Computed values

According to r2SCAN, Pt atom migration along the coincidence-matched Rh(111)/TiN(111) heterointerface with Ti-terminated TiN (near-coincidence 16:13 cell, rotated through 13.9°, TiN layer under -0.4% and -0.4% in-plane strain) (remark: this method missed its lab check; an idealized interface) has a relative energy of substitutional Pt, referenced to the most stable Pt state there of 0.00 eV.

At the PBEsol level, Pt diffusion in the fcc Ir matrix, away from grain boundaries (remark: the same calculation in r2SCAN missed its lab check) shows a relative energy of substitutional Pt, referenced to the most stable Pt state there of 0.00 eV and an E(Pt_Ir + V_Ir pair) − E(most stable Pt state there) of 1.74 eV.